Relaxed structures from a DFT study of interstitial C at the 90° Shockley partial in C (Fd-3m)

They can include metastable forms and reference structures, such as a clean host or a free molecule. Learned potentials proposed many of the starting structures, and made any amorphous part.

The defect in the dipole's cell (C577), relaxed in r2SCAN:
577
Lattice="12.3639 -12.4029 0.0097 13.8274 12.4029 -0.0127 0 0 10.0687" pbc="T T T"
C 12.928 -10.567 0.019
C 14.339 -10.039 0.019
C 9.926 -8.508 0.013
C 14.279 -8.496 0.013
C 11.371 -7.985 0.012
C 15.7 -7.967 0.007
C 6.929 -6.456 0.011
C 11.344 -6.434 0.01
C 15.683 -6.446 0.004
C 8.401 -5.918 0.004
C 12.799 -5.925 0.009
C 12.815 -4.381 0.008
C 14.277 -3.881 0.006
C 5.402 -3.849 0.005
C 9.897 -3.838 0.007
C 22.801 -2.379 -0.001
C 9.959 -2.285 0.009
C 14.344 -2.337 0.005
C 15.813 -1.854 0.001
C 2.358 -1.815 0.018
C 11.475 -1.789 0.009
C 16.011 -0.315 0.001
C 24.065 -0.271 0
C 2.196 -0.248 0.036
C 11.628 -0.243 0.02
C 0.707 0.266 0.021
C 4.981 0.315 0.047
C 13.116 0.258 0.01
C 17.759 1.697 0.013
C 13.26 1.804 0.01
C 22.394 1.801 0.003
C 4.836 1.89 0.007
C 9 1.931 0.016
C 19.34 2.204 0.024
C 14.757 2.305 0.01
C 23.826 2.346 0.001
C 10.433 2.38 0.006
C 19.3 3.803 0.015
C 10.488 3.905 0.001
C 14.827 3.852 0.007
C 11.936 4.399 0.002
C 16.317 4.352 0.01
C 20.779 4.364 0.006
C 11.955 5.933 -0.001
C 16.326 5.914 0.005
C 13.401 6.443 0
C 17.795 6.437 0.006
C 13.379 7.987 -0.002
C 17.77 8.006 0
C 10.487 8.484 -0.007
C 14.819 8.506 -0.001
C 14.753 10.054 0
C 11.839 10.56 -0.008
C 8.776 0.449 0.174
C 7.275 0.458 0.842
C 6.949 1.944 1.138
C 17.838 -6.446 1.248
C 7.663 -3.811 1.235
C 20.693 -2.476 1.239
C 7.674 -2.231 1.204
C 20.469 0.169 1.21
C 8.329 2.477 1.246
C 5.482 4.454 1.227
C 10.76 -10.574 1.276
C 12.183 -10.046 1.276
C 12.114 -8.501 1.273
C 16.426 -8.474 1.26
C 9.174 -7.996 1.273
C 13.547 -7.983 1.271
C 9.144 -6.433 1.267
C 13.523 -6.444 1.268
C 19.282 -5.961 1.254
C 6.186 -5.937 1.271
C 10.61 -5.915 1.27
C 14.963 -5.937 1.265
C 19.281 -4.464 1.256
C 10.62 -4.359 1.268
C 14.977 -4.41 1.264
C 6.172 -4.347 1.261
C 20.717 -3.969 1.252
C 12.101 -3.859 1.269
C 16.418 -3.926 1.261
C 16.46 -2.406 1.26
C 3.129 -2.323 1.277
C 12.167 -2.313 1.27
C 17.88 -1.978 1.27
C 22.07 -1.878 1.261
C 4.589 -1.762 1.284
C 13.654 -1.813 1.266
C 9.262 -1.738 1.25
C 13.795 -0.269 1.261
C 21.937 -0.306 1.269
C 4.437 -0.201 1.345
C 9.516 -0.188 1.312
C 15.295 0.227 1.253
C 2.893 0.291 1.306
C 10.973 0.284 1.284
C 24.741 0.258 1.262
C 20.16 1.715 1.276
C 11.104 1.834 1.269
C 15.463 1.77 1.26
C 2.715 1.853 1.27
C 17.012 2.248 1.265
C 12.57 2.33 1.266
C 21.614 2.31 1.269
C 4.103 2.4 1.259
C 17.054 3.816 1.264
C 12.641 3.873 1.262
C 21.542 3.862 1.265
C 8.348 3.962 1.253
C 18.553 4.319 1.271
C 9.786 4.43 1.257
C 14.11 4.377 1.262
C 9.798 5.943 1.255
C 14.128 5.924 1.259
C 18.544 5.915 1.264
C 11.233 6.45 1.255
C 15.59 6.437 1.26
C 11.215 7.981 1.253
C 15.566 7.992 1.259
C 12.642 8.502 1.254
C 17.021 8.525 1.259
C 12.58 10.045 1.252
C 13.997 10.571 1.256
C 13.854 12.142 1.26
C 18.113 -0.501 1.38
C 19.553 -0.532 2.091
C 7.371 -0.158 2.317
C 19.939 -1.982 2.428
C 6.208 2.469 2.434
C 12.932 -10.566 2.536
C 14.341 -10.036 2.536
C 9.928 -8.506 2.534
C 14.28 -8.496 2.53
C 11.373 -7.985 2.532
C 15.701 -7.973 2.524
C 6.928 -6.458 2.53
C 15.683 -6.451 2.522
C 11.345 -6.435 2.529
C 17.117 -5.95 2.515
C 8.4 -5.915 2.523
C 12.799 -5.926 2.527
C 12.815 -4.383 2.527
C 17.122 -4.447 2.519
C 8.398 -4.334 2.513
C 18.559 -3.985 2.523
C 14.275 -3.882 2.525
C 5.434 -3.819 2.524
C 9.892 -3.832 2.527
C 18.558 -2.514 2.515
C 22.803 -2.378 2.516
C 9.942 -2.275 2.532
C 14.338 -2.342 2.526
C 5.39 -2.221 2.516
C 15.794 -1.857 2.523
C 2.35 -1.817 2.53
C 11.467 -1.785 2.534
C 7.02 -1.697 2.452
C 15.918 -0.306 2.52
C 24.069 -0.271 2.523
C 2.191 -0.247 2.541
C 11.62 -0.242 2.547
C 17.364 0.139 2.53
C 22.581 0.241 2.519
C 0.714 0.266 2.528
C 13.114 0.259 2.533
C 17.686 1.691 2.53
C 13.26 1.804 2.524
C 22.39 1.807 2.529
C 4.811 1.94 2.526
C 8.968 1.88 2.515
C 14.757 2.305 2.519
C 23.828 2.347 2.525
C 10.418 2.357 2.522
C 19.3 3.788 2.535
C 10.48 3.896 2.516
C 14.828 3.853 2.518
C 6.204 3.965 2.469
C 11.932 4.393 2.517
C 16.318 4.353 2.518
C 20.782 4.361 2.526
C 7.634 4.456 2.503
C 11.952 5.93 2.514
C 16.329 5.918 2.517
C 7.637 5.956 2.51
C 9.076 6.45 2.514
C 13.399 6.441 2.515
C 17.803 6.442 2.518
C 9.066 7.964 2.511
C 13.378 7.985 2.513
C 17.781 8.022 2.515
C 10.487 8.489 2.51
C 14.817 8.504 2.515
C 14.75 10.052 2.514
C 11.842 10.561 2.509
C 8.823 0.32 2.553
C 19.348 2.167 2.557
C 5.031 0.444 2.699
C 19.356 -0.14 3.425
C 6.522 0.453 3.376
C 6.852 1.932 3.669
C 5.486 4.452 3.749
C 10.762 -10.578 3.796
C 12.184 -10.048 3.796
C 12.114 -8.501 3.792
C 16.425 -8.467 3.787
C 9.175 -7.991 3.793
C 13.547 -7.983 3.789
C 9.145 -6.432 3.786
C 13.524 -6.443 3.787
C 17.843 -6.443 3.77
C 6.184 -5.939 3.786
C 10.61 -5.915 3.787
C 14.965 -5.934 3.783
C 19.285 -5.95 3.779
C 6.17 -4.35 3.78
C 10.621 -4.361 3.785
C 14.979 -4.406 3.784
C 19.284 -4.447 3.782
C 12.101 -3.86 3.785
C 16.423 -3.917 3.781
C 20.705 -3.922 3.775
C 7.658 -3.812 3.771
C 16.47 -2.397 3.785
C 20.685 -2.384 3.77
C 3.119 -2.332 3.782
C 12.168 -2.315 3.787
C 7.665 -2.228 3.753
C 17.901 -1.945 3.788
C 22.075 -1.867 3.764
C 4.557 -1.763 3.78
C 13.652 -1.813 3.785
C 9.223 -1.738 3.81
C 18.003 -0.426 3.779
C 13.787 -0.265 3.789
C 21.937 -0.303 3.767
C 4.289 -0.193 3.842
C 15.262 0.232 3.783
C 2.844 0.285 3.809
C 10.923 0.291 3.819
C 24.76 0.254 3.775
C 11.095 1.834 3.787
C 15.443 1.778 3.78
C 2.712 1.857 3.788
C 12.568 2.329 3.781
C 16.978 2.27 3.776
C 21.626 2.331 3.809
C 4.103 2.417 3.787
C 8.294 2.396 3.756
C 17.04 3.827 3.776
C 8.331 3.925 3.761
C 12.64 3.873 3.777
C 21.548 3.872 3.789
C 18.54 4.33 3.783
C 9.777 4.414 3.771
C 14.109 4.376 3.776
C 9.791 5.937 3.77
C 14.128 5.923 3.774
C 18.54 5.918 3.776
C 11.232 6.442 3.769
C 15.589 6.435 3.775
C 11.216 7.972 3.766
C 15.564 7.989 3.773
C 12.644 8.497 3.769
C 17.017 8.52 3.773
C 12.585 10.04 3.768
C 14.003 10.569 3.772
C 13.87 12.141 3.774
C 9.37 -0.192 3.858
C 20.184 1.774 3.893
C 20.496 0.252 4.149
C 6.429 -0.178 4.831
C 14.281 -8.493 5.048
C 15.703 -7.964 5.043
C 6.924 -6.457 5.049
C 11.343 -6.436 5.047
C 15.688 -6.439 5.041
C 8.398 -5.92 5.041
C 12.799 -5.925 5.045
C 17.128 -5.934 5.032
C 12.814 -4.381 5.045
C 17.14 -4.416 5.037
C 8.401 -4.345 5.03
C 14.276 -3.878 5.042
C 18.589 -3.929 5.043
C 5.402 -3.848 5.038
C 9.896 -3.839 5.042
C 22.813 -2.409 5.024
C 5.342 -2.293 5.029
C 9.957 -2.285 5.044
C 14.34 -2.336 5.044
C 11.472 -1.789 5.044
C 15.803 -1.844 5.04
C 6.796 -1.723 4.964
C 15.938 -0.293 5.038
C 24.09 -0.281 5.025
C 17.432 0.185 5.027
C 22.641 0.198 5.005
C 13.107 0.259 5.045
C 17.675 1.735 5.025
C 13.255 1.806 5.042
C 4.836 1.89 5.041
C 14.748 2.31 5.04
C 6.21 2.449 4.966
C 10.434 2.38 5.039
C 10.488 3.906 5.033
C 14.822 3.856 5.037
C 6.2 3.954 4.997
C 7.634 4.444 5.017
C 11.936 4.399 5.034
C 16.31 4.357 5.037
C 20.766 4.361 5.044
C 7.638 5.947 5.021
C 11.955 5.932 5.031
C 16.323 5.916 5.035
C 9.075 6.448 5.025
C 13.402 6.442 5.032
C 17.793 6.437 5.036
C 9.065 7.965 5.027
C 13.38 7.984 5.03
C 17.769 8.006 5.032
C 10.493 8.475 5.018
C 14.82 8.504 5.032
C 14.755 10.052 5.034
C 11.848 10.549 5.022
C 12.933 -10.567 5.056
C 14.342 -10.037 5.055
C 9.922 -8.514 5.053
C 11.37 -7.987 5.051
C 18.62 -2.399 5.055
C 20.065 -1.905 5.109
C 2.359 -1.816 5.052
C 2.2 -0.248 5.072
C 11.625 -0.242 5.055
C 0.716 0.265 5.058
C 4.982 0.315 5.082
C 22.39 1.778 5.055
C 9.001 1.931 5.05
C 19.265 2.25 5.074
C 23.825 2.338 5.05
C 19.271 3.82 5.052
C 8.777 0.449 5.208
C 20.433 -0.419 5.504
C 7.275 0.458 5.877
C 7.673 -2.231 6.239
C 21.906 -0.436 6.161
C 6.949 1.944 6.172
C 10.761 -10.581 6.311
C 12.184 -10.049 6.312
C 12.114 -8.502 6.308
C 16.427 -8.473 6.294
C 9.156 -8.019 6.308
C 13.548 -7.982 6.306
C 9.133 -6.444 6.302
C 13.525 -6.441 6.302
C 17.841 -6.444 6.283
C 19.284 -5.96 6.288
C 6.182 -5.935 6.306
C 10.605 -5.922 6.305
C 14.969 -5.929 6.299
C 19.286 -4.462 6.294
C 10.617 -4.363 6.303
C 14.985 -4.396 6.298
C 6.17 -4.346 6.295
C 20.716 -3.967 6.317
C 12.099 -3.86 6.304
C 16.434 -3.901 6.295
C 7.662 -3.811 6.27
C 20.713 -2.475 6.339
C 16.487 -2.366 6.295
C 3.129 -2.324 6.311
C 12.164 -2.314 6.306
C 17.933 -1.889 6.297
C 22.113 -1.94 6.29
C 4.589 -1.763 6.319
C 13.65 -1.811 6.303
C 9.262 -1.738 6.285
C 13.782 -0.264 6.304
C 18.054 -0.328 6.274
C 9.516 -0.188 6.348
C 15.264 0.236 6.297
C 24.746 0.249 6.292
C 2.894 0.291 6.342
C 10.973 0.285 6.321
C 11.105 1.834 6.304
C 15.443 1.782 6.299
C 2.717 1.853 6.306
C 21.551 2.228 6.309
C 12.571 2.331 6.303
C 16.976 2.278 6.301
C 4.104 2.401 6.294
C 8.33 2.476 6.28
C 17.035 3.834 6.301
C 21.502 3.826 6.299
C 12.641 3.874 6.297
C 8.349 3.961 6.286
C 18.532 4.345 6.309
C 9.787 4.43 6.288
C 14.109 4.378 6.297
C 5.483 4.455 6.261
C 9.798 5.943 6.287
C 14.128 5.924 6.294
C 18.536 5.925 6.299
C 11.235 6.447 6.289
C 15.589 6.436 6.295
C 11.219 7.974 6.286
C 15.566 7.992 6.293
C 12.645 8.496 6.288
C 17.021 8.524 6.293
C 12.585 10.037 6.285
C 13.999 10.568 6.29
C 13.857 12.139 6.295
C 4.437 -0.201 6.38
C 19.895 1.709 6.365
C 19.514 0.163 6.476
C 7.371 -0.158 7.351
C 17.12 -5.946 7.546
C 17.129 -4.438 7.549
C 8.396 -4.336 7.547
C 18.566 -3.973 7.544
C 18.579 -2.49 7.548
C 7.02 -1.697 7.486
C 24.043 -0.286 7.527
C 17.394 0.179 7.529
C 22.522 0.206 7.497
C 22.358 1.771 7.54
C 8.969 1.88 7.549
C 23.811 2.329 7.548
C 6.208 2.468 7.468
C 6.204 3.962 7.502
C 7.634 4.452 7.536
C 7.638 5.95 7.542
C 9.081 6.437 7.548
C 13.379 7.983 7.549
C 14.749 10.05 7.55
C 11.845 10.552 7.543
C 12.931 -10.567 7.57
C 14.341 -10.036 7.57
C 9.916 -8.52 7.563
C 14.28 -8.496 7.563
C 11.367 -7.991 7.563
C 15.702 -7.972 7.558
C 6.923 -6.459 7.563
C 11.341 -6.439 7.562
C 15.685 -6.448 7.555
C 8.395 -5.918 7.557
C 12.798 -5.926 7.56
C 12.815 -4.382 7.56
C 14.278 -3.878 7.557
C 5.433 -3.818 7.559
C 9.89 -3.833 7.562
C 22.818 -2.4 7.556
C 9.941 -2.275 7.567
C 14.343 -2.335 7.557
C 5.389 -2.22 7.551
C 19.964 -1.958 7.612
C 2.35 -1.818 7.565
C 11.466 -1.785 7.569
C 15.803 -1.842 7.553
C 15.935 -0.291 7.552
C 2.189 -0.248 7.577
C 11.62 -0.241 7.587
C 0.71 0.265 7.563
C 8.823 0.32 7.588
C 13.116 0.261 7.576
C 17.663 1.732 7.58
C 13.261 1.806 7.565
C 4.811 1.939 7.56
C 19.257 2.246 7.607
C 14.756 2.308 7.564
C 10.419 2.357 7.557
C 19.269 3.82 7.582
C 10.481 3.895 7.551
C 14.826 3.855 7.56
C 11.933 4.393 7.554
C 16.313 4.357 7.562
C 20.763 4.356 7.56
C 11.953 5.929 7.55
C 16.326 5.92 7.557
C 13.4 6.44 7.552
C 17.8 6.447 7.557
C 9.074 7.941 7.553
C 17.779 8.024 7.551
C 10.494 8.474 7.55
C 14.817 8.503 7.55
C 5.031 0.443 7.733
C 19.643 -0.467 7.846
C 6.522 0.453 8.411
C 18.144 -0.47 8.65
C 6.852 1.932 8.704
C 10.751 -10.58 8.821
C 12.179 -10.051 8.824
C 12.112 -8.504 8.823
C 16.424 -8.469 8.821
C 9.169 -8 8.821
C 13.546 -7.984 8.821
C 9.142 -6.436 8.816
C 13.523 -6.444 8.819
C 17.84 -6.448 8.801
C 19.282 -5.958 8.808
C 6.183 -5.937 8.822
C 10.609 -5.918 8.819
C 14.965 -5.935 8.815
C 19.281 -4.46 8.809
C 10.621 -4.362 8.818
C 14.981 -4.405 8.814
C 6.171 -4.349 8.815
C 20.716 -3.965 8.816
C 12.102 -3.86 8.818
C 16.424 -3.917 8.808
C 7.658 -3.812 8.805
C 20.692 -2.462 8.821
C 16.473 -2.392 8.806
C 3.118 -2.332 8.818
C 12.171 -2.315 8.821
C 7.665 -2.228 8.787
C 17.905 -1.953 8.786
C 22.072 -1.881 8.803
C 4.556 -1.764 8.815
C 13.658 -1.812 8.819
C 9.223 -1.738 8.845
C 13.805 -0.266 8.829
C 21.936 -0.309 8.78
C 15.304 0.232 8.826
C 20.475 0.178 8.837
C 2.842 0.285 8.844
C 24.727 0.254 8.803
C 20.141 1.732 8.837
C 11.095 1.834 8.823
C 15.459 1.776 8.83
C 2.711 1.856 8.822
C 12.569 2.329 8.819
C 16.991 2.262 8.835
C 21.601 2.305 8.814
C 4.103 2.415 8.82
C 8.294 2.395 8.791
C 17.044 3.826 8.827
C 8.332 3.923 8.796
C 12.64 3.873 8.815
C 21.537 3.859 8.812
C 18.54 4.341 8.83
C 5.485 4.449 8.781
C 9.778 4.409 8.806
C 14.109 4.376 8.816
C 9.794 5.927 8.805
C 14.128 5.923 8.812
C 18.538 5.923 8.819
C 11.233 6.441 8.809
C 15.589 6.435 8.813
C 11.218 7.972 8.807
C 15.564 7.99 8.81
C 12.644 8.498 8.807
C 17.016 8.52 8.809
C 12.583 10.044 8.805
C 14 10.57 8.808
C 13.855 12.14 8.806
C 4.288 -0.194 8.876
C 9.369 -0.192 8.893
C 10.923 0.291 8.855
C 6.429 -0.178 9.866
C 6.796 -1.724 9.998
C 6.209 2.448 10
C 6.199 3.953 10.031
C 17.121 -5.944 10.063
C 17.128 -4.434 10.066
C 8.403 -4.344 10.063
C 18.569 -3.956 10.066
C 18.579 -2.454 10.065
C 5.342 -2.293 10.064
C 20.001 -1.949 10.064
C 20.074 -0.459 10.05
C 17.638 0.146 10.064
C 22.599 0.233 10.06
C 7.632 4.443 10.051
C 7.637 5.944 10.054
C 9.08 6.435 10.06
C 9.07 7.942 10.059
